Simulation summary

Task: estimate the HSE06 on r2SCAN geometries result for an O atom (bonded to 2 In and 1 Ga; 3.61 Å from the defect) at an O vacancy (charge +2; the missing O was bonded to 1 In and 2 Ga; nearest metals Ga at 2.2 Å, Ga at 2.3 Å, In at 2.5 Å, Ga at 2.8 Å and Ga at 3.6 Å) in amorphous In-Ga oxide (In:Ga = 1:1) (remark: such values missed their lab check; a learned potential made the glass).
Answer: NQCC C_Q for ¹⁷O 4.12 MHz

Q: What does ωB97M-V/SMD//B3LYP-D4 with 12 explicit outer waters and a learned potential's vibrations give for the aqueous conversion of [Mo(HPO4)(H2O)5]⁺ (octahedral, quartet, ligand bound by 1 phosphoryl O, protonated at phosphoryl O) to [Mo(H2PO4)(OH)(H2O)4]⁺ (octahedral, quartet, ligand bound by 1 phosphoryl O, protonated at phosphoryl O ×2) (balanced by liquid water; ligand, in any protonation state: phosphate) (remark: not checked against measurements; unsure by about 10 kJ/mol)?
A: The standard free energy change ΔG° at 25 °C is 7.0 kJ/mol.

Task: estimate the rev-vdW-DF2 result for the band of the symmetric N-H stretch of weakly hydrogen-bonded NH2 bonded to Si (5 modes per cell) at the reacting site after the step N-H* + MoF6 → N-MoF5* + HF on β-Si3N4(0001) with NH2 and NH coverages of 6.0 and 6.0 nm⁻² (1.5 nm² per periodic cell) (remark: other bonds also changed, which the equation doesn't show; the product may have lower forms).
Answer: average length of the bonds undergoing the stretching vibration 1.022 Å

Q: What does HISS give for molybdenum on the aluminum site (Mo_{Al}) in AlN (overall spin moment 0 μB when the defect charge is +3, 1 μB when it is +2) (remark: such values missed their lab check)?
A: The PL band width W(0 K) for electron capture by the +3 state is 0.59 eV.

Task: estimate the HSE06 on r2SCAN geometries result for an O atom (bonded to 3 In and 1 Zn; 2.68 Å from the defect) at an O vacancy with one H 2.5 Å away (charge -1; as H on metal; the missing O was bonded to 3 In and 1 Ga; the metals nearest to the vacant site are Ga at 1.6 Å, In at 2.1 Å, In at 2.2 Å, In at 2.4 Å and In at 3.6 Å) in amorphous In-Ga-Zn oxide (In:Ga:Zn = 10:1:1) (remark: such values missed their lab check; a learned potential made the glass; the structure isn't a minimum in HSE06; metals trap two of the electrons, and in HSE06 such forms are almost never as stable as charge +1).
Answer: NQCC C_Q for ¹⁷O 1.39 MHz

Q: What does PBEsol ΔSCF on HSE06 geometries give for an O atom (bonded to 2 Zr at 2.02 to 2.06 Å and 1 Hf at 2.20 Å; 2.0 Å from the defect's centre; 3.5 Å into the amorphous Hf0.5Zr0.5O2 from the interface) at an O vacancy (charge 0; 2.7 Å into the amorphous Hf0.5Zr0.5O2 from the interface) in a stack of a-Hf0.5Zr0.5O2 on a-SiO2 (remark: atoms' shifts narrowly missed their lab check; one small model of the interface)?
A: The O 1s chemical shift from the average binding energy in the bulk-like region of the amorphous Hf0.5Zr0.5O2 in the absence of the defect is 0.21 eV, the initial-state component of the O 1s binding-energy shift, referenced to the average peak position inside the pristine a-Hf0.5Zr0.5O2 is 0.30 eV and the final-state term in ΔEB(O 1s), taking the interior mean of the defect-free amorphous Hf0.5Zr0.5O2 as zero is -0.09 eV.

Q: What does r²SCAN give for a regular Si-Si bond with added 2 F near the interface of SiO2 on relaxed Si0.5Ge0.5(001) (0.7 Å into the Si0.5Ge0.5 from interface 2) (remark: one site in one model; not checked against measurements)?
A: The binding energy (positive if bound) relative to 2 separate atoms of interstitial F 8.8 Å into the Si0.5Ge0.5 (Fermi level at the VBM of Si0.5Ge0.5) is 3.37 eV, the binding energy (positive if bound) relative to 2 separate atoms of interstitial F 8.8 Å into the Si0.5Ge0.5 (Fermi level at mid-gap of Si0.5Ge0.5) is 3.81 eV and the binding energy (positive if bound) relative to 2 separate atoms of interstitial F 8.8 Å into the Si0.5Ge0.5 (Fermi level at the CBM of Si0.5Ge0.5) is 3.21 eV.

Q: What does transition-state theory on rev-vdW-DF2//r2SCAN+rVV10 give for the reaction Y-O-H* + Zr(NMe2)4 → Y-O-Zr(NMe2)3* + HNMe2 (next cycle's ligand exchange; following O-H* + YCp3 → O-Y(C5H5)2* + CpH and then O-Y(C5H5)2* + H2O → O-Y(C5H5)(OH)* + CpH and then O-Y(C5H5)(OH)* + H2O → O-Y(OH)2* + CpH; the grafted Y is bonded to three O and one OH of the surface) on α-cristobalite SiO2(101) with 4.9 single silanols per nm² (1.63 nm² cell) (remark: r2SCAN+rVV10 missed its lab check on barriers; a barrierless path may exist; a lower path may exist; a surface group had already gained or lost an atom, unlike in the equation; the starting fragment isn't quite the equation's)?
A: The common logarithm of the rate coefficient in s⁻¹ for reaction from the adsorbed state at T = 100 °C is 8.4, the common logarithm of the rate coefficient in s⁻¹ for reaction from the adsorbed state at T = 200 °C is 9.4, the common logarithm of the rate coefficient in s⁻¹ for reaction from the adsorbed state at T = 300 °C is 10.0 and the common logarithm of the rate coefficient in s⁻¹ for reaction from the adsorbed state at T = 400 °C is 10.4.

Q: What does r²SCAN give for Ca on Ga's site next to a vacancy of Ga in wurtzite GaN in P63mc (net spin 2 μB at charge +2 and 1 μB at charge +1) (remark: the same atoms are lower as another defect; one charge would lose its carrier to a band)?
A: The offset ΔQ of the potential energy curve minima for charge states +2 and +1 is 1.88 amu^½ Å and the largest atomic displacement between the +2 and +1 charge states is 0.19 Å.

Task: estimate the r²SCAN result for TaAl3 in I4/mmm (TiAl3-type (D022) structure, pulled in tension along [100] under a constant hydrostatic tension of 2 GPa, other stresses allowed to relax, stress and strain zeroed at the hydrostatic state) (remark: not checked against measurements; approximate; only a few wavevectors were tested).
Answer: ideal strength (true stress, limited by phonon instability) 22.1 GPa and relative elongation ΔL/L0 at the first loss of stability 13.5 %

Q: What does rev-vdW-DF2 give for Br substituting for one Si atom at a depth of 3.4 Å in Si/Ti-terminated TiSi(210) (lattice parameters b < c < a)?
A: The Δz of Br from the topmost clean-surface atoms (positive outward) is -3.17 Å, the off-site relaxation distance of bromine is 0.65 Å, the Br–Ti nearest-neighbour distance is 2.32 Å, the Bader charge on Br is -0.89 e and the max. host atom displacement is 0.42 Å.

Task: estimate the PBEsol result for layered hexagonal (held flat) AlN with Mg on 16.7% of the cation sites and Ti on 16.7% of the cation sites (clamped to the wurtzite phase's (0001) plane at +2% biaxial strain, one quasi-random Al32Mg8Ti8N48 cell) (remark: not checked against measurements).
Answer: lattice constant a 3.257 Å and lattice parameter c 4.315 Å